We ran HSE06 on Co$_{2}$La(11-20) surface (P6/mmm) (3.9 Å thin film) (remark: doubtful: it includes the strain energy of another functional's geometry) and found that its specific surface energy is 1.0 J/m2.
When NbGdO$_{4}$(001) surface (P2/c) (10.6 Å thin film) is calculated with r2SCAN, the specific surface energy is 1.0 J/m2.
We ran PBEsol on ZnBeTe$_{2}$(010) surface (Pna2$_{1}$) (12.4 Å thin film) and found that its specific surface energy is 0.4 J/m2.
We ran PET-OMat-S (machine-learned potential) on Zn$_{2}$CdTe$_{3}$(010) surface (Imm2) (13.2 Å thin film) and found that its specific surface energy is 0.2 J/m2.
When Y$_{2}$TeS(11-20) surface (P6$_{3}$/mmc) (8.0 Å thin film) is calculated with r2SCAN+SOC (remark: doubtful: it includes the strain energy of another functional's geometry), the specific surface energy is 1.0 J/m2.
We ran SevenNet-0 (machine-learned potential) on Cu$_{2}$Co$_{5}$(100) surface (Immm) (4.9 Å thin film) and found that its specific surface energy is 2.3 J/m2.
When the (11-20) surface of B2PSb (R3m) (6.9 Å film) is calculated with LDA (remark: doubtful: it includes the strain energy of another functional's geometry), the specific surface energy is 1.4 J/m2.
We ran HISS+SOC on OII-HfO$_{2}$(010) surface (4.9 Å thin film) (remark: doubtful: it includes the strain energy of another functional's geometry) and found that its specific surface energy is 1.1 J/m2.